Calculated properties

At the HSE06 (relaxed in HSE06) + transition-state theory with r2SCAN prefactors level, interstitial H in amorphous In-Sn-O with an In/Sn atomic ratio of 9/1 (model 3 (153 atoms/cell)) (remark: a learned potential made the glass; the activation energy is too high, to judge by measurements on In-Ga-Zn oxides) shows an activation energy of the defect's diffusivity (charge +1, 100 to 400 °C) of 1.24 eV and a log10 of the diffusivity's Arrhenius prefactor in cm²/s (charge +1, 100 to 400 °C) of -0.8.
According to HSE06-D3(BJ)//r2SCAN+rVV10, the reaction Hf(tfac)3* + Cl* → Hf vacancy + HfCl(tfac)3(g) (tfac = trifluoroacetylacetonate) at a top Hf atom (originally bonded to 4 O and 3 Cl) on Cl-terminated (-111) surface of monoclinic HfO<sub>2</sub> with 9.2 Cl atoms per nm² (1.31 nm² slab cell) (remark: not checked against measurements; crowded by its periodic images; includes the strain of a crowded layer; may include a rearrangement of the surface) has a desorption energy of the etch product of 2.14 eV.
At the optB88-vdW on rev-vdW-DF2 geometries level, an ordered monolayer of the amine C6H7N (R-NH2 → RNH2*, R = phenyl) on bare Pd(111) (3.81 molecules per nm², 2 per cell) (remark: not checked against measurements; r2SCAN+rVV10's magnetism here may be an artefact; noisy by about 0.05 eV) shows a work function of the uncoated surface of 5.57 eV.
According to r2SCAN, an In-for-C substitution in Ti<sub>3</sub>SiC<sub>2</sub> in P6<sub>3</sub>/mmc (remark: not checked against measurements) has a solution energy (against bulk In and diamond) of 7.69 eV.
According to PW6B95-D3(BJ)//ωB97X-D3(BJ), the prereaction complex for the ligand exchange Al(C<sub>2</sub>H<sub>5</sub>)<sub>2</sub>Cl(g) + Zn(C<sub>2</sub>H<sub>5</sub>)<sub>2</sub>(g) → Al(C<sub>2</sub>H<sub>5</sub>)<sub>3</sub>(g) + Zn(C<sub>2</sub>H<sub>5</sub>)Cl(g) (multiplicity: singlet) (remark: not checked against measurements) has an enthalpy at 298 K relative to the separated reactants of -57.9 kJ/mol.
At the LAK on r2SCAN geometries level, an H atom (of a hydroxyl; nearest O at 0.994 and 1.74 Å; its O has Ga at 1.92 Å (which has 4 O), Ga at 2.17 Å (5 O), In at 2.37 Å (6 O)) at interstitial H (charge +1; as a hydroxyl; nearest metals Ga at 2.2 Å, Ga at 2.5 Å, In at 2.7 Å, In at 2.8 Å and Ga at 2.8 Å) in non-crystalline In-Ga oxide of metal composition In:Ga = 2:1 (remark: such values missed their lab check, which had only other elements; a learned potential made the glass) shows a quadrupole coupling C_Q of ²H of 0.206 MHz and a field-gradient asymmetry η of 0.11.
According to r2SCAN with a full core hole, an O atom (neighbours Zn at 2.01 Å (which has 5 O), In at 2.15 Å (5 O), In at 2.22 Å (6 O), In at 2.24 Å (5 O)) in amorphous In-Ga-Zn oxide (In:Ga:Zn = 4:2:3) (defect-free, quenched sample 5, 1 eV broadening, energy scale calibrated to ZnO's measured peak) (remark: not checked against measurements; a learned potential made the glass) has a peak cross-section of the O K-edge absorption (1st of 3 peaks) of 1.19 Mb, a peak cross-section of the O K-edge absorption (2nd of 3 peaks) of 0.59 Mb and a peak cross-section of the O K-edge absorption (3rd of 3 peaks) of 0.56 Mb.
According to r2SCAN, the recoil ejection of H from the surface of HCl-modified H:Si<sub>0.5</sub>Ge<sub>0.5</sub>(100)-(2×1) (3.3 added HCl/nm², originally one H per dimer atom) (H atom 2.10 Å below the topmost atom, with 1 H-Ge bond to the surface, recoil along the outward surface normal, 1.22 nm² cell, 0 K) (remark: not checked against measurements) has a frozen-atom removal energy (to take neutral H far away with every atom frozen) of 3.18 eV.
At the TASK level, V_O near the orthorhombic HfO<sub>2</sub>(100)/amorphous SiO<sub>2</sub> interface (in o-HfO<sub>2</sub>, 0.7 Å away from interface 1) (remark: one site in one model; the same calculation in HSE06 missed its lab check) shows a transition level above valence band of orthorhombic HfO2 (+1/0) of 4.51 eV.
According to PBEsol, the band of the S-H stretch of SH bonded to Zn (one mode per cell) at the reacting site before the step S-H* + HfCl4 → S-HfCl3* + HCl on zinc-blende ZnS(110) with 1 ML of H<sub>2</sub>S (one per surface Zn), one-third dissociated into SH and H (1.2 nm² per periodic cell) (remark: not checked against measurements; rough, from few k-points) has an infrared intensity (per cell, summed over both in-plane directions) of 12 km/mol.
At the HSE06 level, single hydrogen atom at an oxygen vacancy site in amorphous In-Ga-Sn oxide, cation ratio In:Ga:Sn = 4:1:1 (at E<sub>F</sub> = E<sub>CBM</sub>, against ½O<sub>2</sub> and ½H<sub>2</sub>) (remark: a learned potential made the glass; not checked against measurements; some of its traps are shallow in r2SCAN, and may ionise in a larger cell; at some sites another trap is over 1 eV lower) shows a standard deviation over sites of the formation energy (charge -1) of 0.56 eV.
At the RPBE//rev-vdW-DF2 level, the splitting of surface-bound SiHCl<sub>3</sub> into surface-bound SiHCl<sub>2</sub> and Cl on the Co/Si-terminated (100) face of CoSi already carrying 20.5 adsorbed cobalt atoms per square nanometer (slab cell with a surface area of 1.17 nm²) (remark: it may split as it lands; further bonds break past the saddle; the reactant is unbound in this method, so this means little) shows an activation barrier from the adsorbed reactant of 0.54 eV.